Simulation summary

ordered CoGa0.5Al0.5 (Fm-3m) by DFT-r2SCAN → reflectivity (450 nm) 41 %, reflectivity (550 nm) 52 %, reflectivity (633 nm) 55 %, reflectivity (650 nm) 55 %